Simulation summary

Task: estimate the r²SCAN result for Cu3InO3 (P2/c).
Answer: crystallographic density Dx 6.46 g/cm^3, decomposition energy (negative if stable) 58 meV atom⁻¹, energy of cohesion 4.16 eV/atom and electronic DOS g(EF) 0.02 per eV per atom

Task: estimate the r²SCAN result for a (001) slab of PbS₃Zr (Pnma, orthorhombic).
Answer: E_surf 0.14 J/m²

Q: What does r²SCAN+U give for MnO₆Sn₂ (P4₂/mnm, tetragonal)?
A: The volume is 11.1 Å3/atom.

Task: estimate the r²SCAN+rVV10 result for KFeSe2 (C2/c).
Answer: magnetization M 0.00 μ_B/atom

Q: What does r²SCAN give for the (0001) surface of Co2Al2Si (P-3m1) (no spin)?
A: The E_surf is 1.99 J/m².

Q: What does r²SCAN give for O₆PtSi₂ (C2, monoclinic)?
A: The crystallographic density Dx is 5.18 g/cm^3, the decomposition energy (negative if stable) is 87 meV atom⁻¹ and the energy of cohesion is 5.70 eV/atom.

Task: estimate the r²SCAN result for Ba₂NbO₆Ru (I4₁/amd, tetragonal).
Answer: volume 13.4 Å3/atom

In experiments on Se2W (2H, P63/mmc), the density is 9.4 g/cm³. In experiments on Se2W (P63/mmc), the cohesive energy is 5.13 eV per atom (heats of formation).
Q: What does r²SCAN+rVV10 give for Se₂W (P31m, trigonal)?
A: The crystallographic density Dx is 8.82 g/cm^3 and the energy of cohesion is 5.06 eV/atom.